Crystal	Symmetry	System	Method	Remark	Surface energy per unit area [J m-2]
Mn2CoAl	F-43m	(100) surface	r²SCAN	-	2.22
(101) triclinic Ba3NbO6 surface	P1	-	r²SCAN	may be polar	0.68
(01-13) trigonal La2Tc3O9 surface	P-3c1	-	r²SCAN	may be polar	1.40
(110) cubic RbRa4B3N6 surface	Im-3m	-	r²SCAN	may be polar	0.79
(0001) rhombohedral K4HgP2 surface	R-3m	-	r²SCAN+rVV10	-	0.24
(10-14) rhombohedral Ti12W16C19 surface	R3m	-	r²SCAN	-	2.37
SbO2	C2	(110) surface	r²SCAN	-	0.25
(011) orthorhombic InSn2Bi surface	Pmmn	-	r²SCAN+rVV10	-	0.60